Computed values

At the r²SCAN+D3(BJ)-ATM level, a Sc₂ZrO(100) slab (space group Cmmm) (9.5 Å thick film) shows a calculated band gap of 0.00 eV.